MgBeSe$_{2}$ (space group Cm), (0 1 0) facet, t$_{film}$ = 7.7 Å by DFT (r2SCAN) -> electron affinity (EA) 2.78 eV
Ba$_{4}$IrCuZn$_{2}$ (space group P-6m2), (11-20) facet, t$_{film}$ = 6.6 Å by DFT (PBEsol) -> vacuum work function 2.62 eV
HfTi3C2N2 (space group P4mm) by PBEsol+DMFT -> long-time d-shell moment in the paramagnet (maximum over sites) 0.102 μB, highest instantaneous on-site magnetic moment of the d electrons 1.491 μB
D019 Mn$_{3}$Ge by DFT (r2SCAN) -> lattice parameter a 5.442 Å, c-axis lattice parameter 4.382 Å; vs lab value: a = 5.347 Å (D0_19, composition Mn3.4Ge)